First-principles data

Within hybrid DFT (HSE06), aragonite CaCO₃ (Pnma) is found to have a magnetic moment of 0.00 Bohr magnetons per atom.

Tl₂NbVCl₆ (P3̄m1) was studied in r²SCAN+rVV10, where its magnetic moment equals 0.00 Bohr magnetons per atom.

Within r²SCAN+rVV10, stannite Cu₂FeSnS₄ is found to have a magnetic moment of 0.00 Bohr magnetons per atom.

Within DFT (r2SCAN), Li₂Hf₂As₃ (R3̄m) is found to have a magnetic moment of 0.00 Bohr magnetons per atom.

Within DFT (r2SCAN), IrOF (Pmn2₁) is found to have a magnetic moment of 0.00 Bohr magnetons per atom.

Within DFT (r2SCAN), PtAuIn₃Al (P4/nmm) is found to have a magnetic moment of 0.00 Bohr magnetons per atom.

SrGaSn (P63/mmc) was studied in DFT (PBE), where its magnetic moment equals 0.00 Bohr magnetons per atom.

Within HSE06+D3, Ca₂CuO₃ (Immm) is found to have a magnetic moment of 0.00 Bohr magnetons per atom.

Within DFT (LDA), Ir₂BeSi (Fm3̄m) is found to have a magnetic moment of 0.00 Bohr magnetons per atom.

CaSnF6 (R-3) was studied in r²SCAN+rVV10, where its magnetic moment equals 0.00 Bohr magnetons per atom.

D023-ZrGa3 (I4/mmm) was studied in DFT (PBE), where its magnetic moment equals 0.00 Bohr magnetons per atom.

Nb₅Pt₃B (P6₃/mcm) was studied in DFT (r2SCAN), where its magnetic moment equals 0.00 Bohr magnetons per atom.

Within DFT (PBE), hexagonal OsB is found to have a magnetic moment of 0.00 Bohr magnetons per atom.

Within DFT (r2SCAN), Ta₄Si₃ (P6/mmm) is found to have a magnetic moment of 0.00 Bohr magnetons per atom.

Within DFT (r2SCAN), LaH₃ (P6₃cm) is found to have a magnetic moment of 0.00 Bohr magnetons per atom.

MnPtSe3 (R-3) was studied in r²SCAN+rVV10, where its magnetic moment equals 0.00 Bohr magnetons per atom.

LiTiIrSn (F4̄3m) was studied in DFT (r2SCAN), where its magnetic moment equals 0.00 Bohr magnetons per atom.

Within DFT (r2SCAN), PdOsCl₇ (P4₂/mmc) is found to have a magnetic moment of 0.00 Bohr magnetons per atom.

RbMgP (P6₃/mmc) was studied in r²SCAN+rVV10, where its magnetic moment equals 0.00 Bohr magnetons per atom.

Within DFT (r2SCAN), Rb₂ThUO₆ (Fm3̄m) is found to have a magnetic moment of 0.00 Bohr magnetons per atom.

Within DFT (PBE), K₂AlF₅ (P4/mmm) is found to have a magnetic moment of 0.00 Bohr magnetons per atom.

Within DFT (r2SCAN), Li₂SiAs₂ (P2₁2₁2₁) is found to have a magnetic moment of 0.00 Bohr magnetons per atom.

Within DFT (PBE), Sc13Fe2Sb3 (P-6) is found to have a magnetic moment of 0.05 Bohr magnetons per atom.

Within DFT (r2SCAN), Na₂BaW₂O₈ (P3̄) is found to have a magnetic moment of 0.00 Bohr magnetons per atom.